Q: What does r2SCAN give for intermetallic Ta3VMn4Co8 in Pm-3m (+1% biaxial strain in the (111) plane)?
A: The density of states within about 0.4 eV of the Fermi level is 0.463 states/eV per atom, the spin polarisation near the Fermi level is 72.84 % and the largest spin moment on one atom is 3.581 μB.

Task: estimate the HSE06 result for Ba2CoOsO6 in P4/mmm (P4/mmm order with 67% unlike pairs).
Answer: density of states within about 0.4 eV of the Fermi level 0.140 states/eV per atom, spin polarisation near the Fermi level 36.04 % and largest spin moment on one atom 3.135 μB

Q: What does PBEsol give for Sr2NiO2Cl2 in I4/mmm (no spin)?
A: The density of states within about 0.4 eV of the Fermi level is 0.586 states/eV per atom and the energy relative to the ferromagnetic start is 26.54 meV per Ni atom.

Q: What does r2SCAN give for Y6PbGe3Si4 in P1 (-4.5% biaxial strain in the (001) plane)?
A: The density of states within about 0.4 eV of the Fermi level is 0.385 states/eV per atom, the energy relative to the unstrained cell is 55.22 meV/atom and the mean in-plane stress, positive in tension is -9.401 GPa.

Q: What does r2SCAN give for manganese iron cobalt germanide (MnFe5CoGe) in Pm?
A: The density of states within about 0.4 eV of the Fermi level is 0.517 states/eV per atom, the spin polarisation near the Fermi level is -21.98 % and the largest spin moment on one atom is 3.258 μB.

Q: What does MS1 give for chromium molybdenum nitride (Cr4MoN3) in P63/mmc (remark: not the ground state)?
A: The density of states within about 0.4 eV of the Fermi level is 0.495 states/eV per atom, the spin polarisation near the Fermi level is 7.02 % and the largest spin moment on one atom is 2.710 μB.

Q: What does rSCAN give for copper zinc oxide (Cu6ZnO8) in Fm-3m (-1.5% uniaxial strain along [111])?
A: The density of states within about 0.4 eV of the Fermi level is 0.458 states/eV per atom.

Q: What does PBEsol give for rubidium iron iodide (RbFeI3) in P63/mmc (spins up-up-down-down)?
A: The density of states within about 0.4 eV of the Fermi level is 0.733 states/eV per atom, the largest spin moment on one atom is 3.292 μB and the energy relative to the parallel start is -4.903 meV per Fe atom.

Task: estimate the HSE06 result for Cr2HfTaC2N2 in C2/m.
Answer: density of states within about 0.4 eV of the Fermi level 0.106 states/eV per atom, spin polarisation near the Fermi level -88.45 % and largest spin moment on one atom 2.566 μB

Task: estimate the PBEsol result for intermetallic Ti8MoWNi6 in I4/mmm.
Answer: density of states within about 0.4 eV of the Fermi level 1.184 states/eV per atom

Q: What does r2SCAN+rVV10 give for tungsten titanium molybdenum telluride (WTiMo2Te8) in Imm2 (-1.2% uniaxial strain along [010])?
A: The density of states within about 0.4 eV of the Fermi level is 0.372 states/eV per atom, the energy relative to the unstrained cell is 0.588 meV/atom and the uniaxial stress, positive in tension is -0.458 GPa.

Q: What does TM give for Co5Al6 in Immm?
A: The density of states within about 0.4 eV of the Fermi level is 0.431 states/eV per atom.